Computed values

gaseous Mo(iPrCp), name: (isopropylcyclopentadienyl)molybdenum by binary-encounter-Bethe (BEB) theory on Hartree-Fock orbitals with an ωB97M-V threshold (remark: not checked against measurements; Hartree-Fock's electronic state may differ from DFT's) -> total electron-impact ionization cross section at 8 eV 0.841 Å², total electron-impact ionization cross section at 10 eV 1.90 Å², total electron-impact ionization cross section at 12 eV 3.27 Å², total electron-impact ionization cross section at 15 eV 5.65 Å², total electron-impact ionization cross section at 20 eV 10.6 Å², total electron-impact ionization cross section at 30 eV 17.6 Å²
gaseous Al(C5Me5)Me2, name: dimethyl(pentamethylcyclopentadienyl)aluminium by binary-encounter-Bethe (BEB) theory on Hartree-Fock orbitals with an ωB97M-V threshold (remark: not checked against measurements) -> total electron-impact ionization cross section at 8 eV 0.187 Å², total electron-impact ionization cross section at 10 eV 1.03 Å², total electron-impact ionization cross section at 12 eV 2.19 Å², total electron-impact ionization cross section at 15 eV 4.75 Å², total electron-impact ionization cross section at 20 eV 11.9 Å², total electron-impact ionization cross section at 30 eV 22.3 Å²
gaseous MoCp2(OH)2, name: bis(cyclopentadienyl)dihydroxomolybdenum by binary-encounter-Bethe (BEB) theory on Hartree-Fock orbitals with an ωB97M-V threshold (remark: not checked against measurements; Hartree-Fock's electronic state may differ from DFT's) -> total electron-impact ionization cross section at 8 eV 0.366 Å², total electron-impact ionization cross section at 10 eV 1.18 Å², total electron-impact ionization cross section at 12 eV 2.61 Å², total electron-impact ionization cross section at 15 eV 5.35 Å², total electron-impact ionization cross section at 20 eV 11.2 Å², total electron-impact ionization cross section at 30 eV 20.3 Å²
gaseous Mo(EtCp)(NO), name: (ethylcyclopentadienyl)(nitrosyl)molybdenum by binary-encounter-Bethe (BEB) theory on Hartree-Fock orbitals with an ωB97M-V threshold (remark: not checked against measurements; its ionization threshold is unsure; Hartree-Fock's electronic state may differ from DFT's; a ground state's spin is unsure) -> total electron-impact ionization cross section at 8 eV 0.249 Å², total electron-impact ionization cross section at 10 eV 0.711 Å², total electron-impact ionization cross section at 12 eV 1.87 Å², total electron-impact ionization cross section at 15 eV 3.92 Å², total electron-impact ionization cross section at 20 eV 8.47 Å², total electron-impact ionization cross section at 30 eV 15.5 Å²
gaseous Hf(NMe2)2(OH), name: bis(dimethylamido)(hydroxo)hafnium by binary-encounter-Bethe (BEB) theory on Hartree-Fock orbitals with an ωB97M-V threshold (remark: not checked against measurements; Hartree-Fock's electronic state may differ from DFT's) -> total electron-impact ionization cross section at 8 eV 0.687 Å², total electron-impact ionization cross section at 10 eV 1.42 Å², total electron-impact ionization cross section at 12 eV 2.39 Å², total electron-impact ionization cross section at 15 eV 4.30 Å², total electron-impact ionization cross section at 20 eV 8.69 Å², total electron-impact ionization cross section at 30 eV 15.3 Å²
gaseous TaI2, name: tantalum diiodide by binary-encounter-Bethe (BEB) theory on Hartree-Fock orbitals with an ωB97M-V threshold (remark: not checked against measurements; Hartree-Fock's electronic state may differ from DFT's; a ground state's spin is unsure) -> total electron-impact ionization cross section at 8 eV 0.135 Å², total electron-impact ionization cross section at 10 eV 0.891 Å², total electron-impact ionization cross section at 12 eV 2.65 Å², total electron-impact ionization cross section at 15 eV 6.05 Å², total electron-impact ionization cross section at 20 eV 10.2 Å², total electron-impact ionization cross section at 30 eV 14.5 Å²
gaseous Hf(OH)3, name: trihydroxohafnium by binary-encounter-Bethe (BEB) theory on Hartree-Fock orbitals with an ωB97M-V threshold (remark: not checked against measurements; Hartree-Fock's electronic state may differ from DFT's) -> total electron-impact ionization cross section at 8 eV 0.314 Å², total electron-impact ionization cross section at 10 eV 0.733 Å², total electron-impact ionization cross section at 12 eV 1.07 Å², total electron-impact ionization cross section at 15 eV 1.89 Å², total electron-impact ionization cross section at 20 eV 3.74 Å², total electron-impact ionization cross section at 30 eV 6.49 Å²
gaseous Rh(allyl), name: (allyl)rhodium by binary-encounter-Bethe (BEB) theory on Hartree-Fock orbitals with an ωB97M-V threshold (remark: not checked against measurements; Hartree-Fock's electronic state may differ from DFT's) -> total electron-impact ionization cross section at 8 eV 0.206 Å², total electron-impact ionization cross section at 10 eV 0.784 Å², total electron-impact ionization cross section at 12 eV 1.98 Å², total electron-impact ionization cross section at 15 eV 3.85 Å², total electron-impact ionization cross section at 20 eV 6.90 Å², total electron-impact ionization cross section at 30 eV 11.0 Å²